Compound	Symmetry	Case	Functional	Volume [Å³ per atom]
SiGe2	C2221	-	PET-OMat-S (machine-learned potential)	20
Sc2SiS	R-3m	-	r2SCAN	19
ZrSc3As2	P-4m2	-	PET-MAD-S 1.6 (machine-learned potential)	20
Zn2Li2PSb	R3m	-	HSE06	19
Al3InSb4	Amm2	-	PET-OMat-S (machine-learned potential)	32
InSrGeH	P3m1	-	r2SCAN	22
AlGa3PN3	Pm	+0.8% uniaxial deformation along [100]	HSE06	13
Rb4HCl2Br	P2/m	-	PBEsol+D3(BJ)	33